Computed values

Crystal  Symmetry  Case  Functional  Result
Nb3WMo2  Cmmm  -  PBEsol  mean density of states in a window of roughly ±0.4 eV centred on E_F 0.682 states/eV per atom
BiAg3Te4  Pmn21, No. 31  -  r2SCAN  mean density of states in a window of roughly ±0.4 eV centred on E_F 0.597 states/eV per atom
ZnRhRuV  F-43m, No. 216  Ti_V center, 1/8 substitution  r2SCAN  mean density of states in a window of roughly ±0.4 eV centred on E_F 0.208 states/eV per atom
BiIn6Sb2Se3  C2/m, No. 12  -  BEEF-vdW  mean density of states in a window of roughly ±0.4 eV centred on E_F 0.392 states/eV per atom
YSi2  P6/mmm  -  AM05  mean density of states in a window of roughly ±0.4 eV centred on E_F 0.530 states/eV per atom
Hf2TiNbSi8  C222  neutral Si vacancy (next to 2 Hf, 9 Si and 3 Ti), 36-atom cell  rev-vdW-DF2  mean density of states in a window of roughly ±0.4 eV centred on E_F 0.376 states/eV per atom
Nb2TaN3  Imm2, No. 44  C_N center (site 4 of 4), 1/12 substitution  r2SCAN  mean density of states in a window of roughly ±0.4 eV centred on E_F 0.240 states/eV per atom
Ti3CAsN  P-3m1  neutral N-on-As antisite, 48-atom cell  r2SCAN  mean density of states in a window of roughly ±0.4 eV centred on E_F 0.381 states/eV per atom
In2PAs  P4/mmm  Se substituting for As, 1 in 8  PBEsol  mean density of states in a window of roughly ±0.4 eV centred on E_F 0.508 states/eV per atom
corundum-type Ti2O3  -  -  MS0  mean density of states in a window of roughly ±0.4 eV centred on E_F 0.436 states/eV per atom
CrB-type ZrSi  -  Cd_Zr center, x_Cd = 25%  PBEsol  mean density of states in a window of roughly ±0.4 eV centred on E_F 0.449 states/eV per atom
Mo3W2Nb2C7  P3m1, No. 156  P_C center (site 1 of 7), x_P = 4.76%  HSE12  mean density of states in a window of roughly ±0.4 eV centred on E_F 0.224 states/eV per atom
Ti2Nb5Mo  I4/mmm  W substituting for Nb (14-fold site), 1 in 20  rev-vdW-DF2  mean density of states in a window of roughly ±0.4 eV centred on E_F 1.429 states/eV per atom
Ti4CoCu3  I4mm  neutral Ti-on-Cu antisite (next to 4 Co, 4 Cu and 6 Ti), 32-atom cell  AM05  mean density of states in a window of roughly ±0.4 eV centred on E_F 0.992 states/eV per atom
Mn2ZnC  P63/mmc  N substituting for C, 12.5% N  PBEsol  mean density of states in a window of roughly ±0.4 eV centred on E_F 0.648 states/eV per atom; spin polarization near E_F 2.88 %; total spin moment per cell 30.28 μ_B; largest on-site spin moment 1.896 μ_B
InPt3  C2/m, No. 12  -  r2SCAN  mean density of states in a window of roughly ±0.4 eV centred on E_F 0.588 states/eV per atom